Simulation summary

| Formula | Case | Theory | Remark | Average Sn nearest-neighbor distance [Å] | Minimum nearest-neighbor bond length d_min of Sn [Å] | Longest first-neighbour distance around the tin atom [Å] | Sn off-center displacement [Å] | Spin magnetic moment per dopant atom [Bohr magnetons] | Mean nearest-neighbour distance at the substitution site in the pristine host [Å] |
|---|---|---|---|---|---|---|---|---|---|
| GaN (P63mc) with Sn on 1.39% of the N sites (6.1×10²⁰ cm⁻³) | periodic array of neutral dopants, at the undoped r2SCAN lattice, site symmetry 3m | DFT-r2SCAN | not checked against measurements | 2.367 | 2.348 | 2.373 | 0.07 | 1 | 1.948 |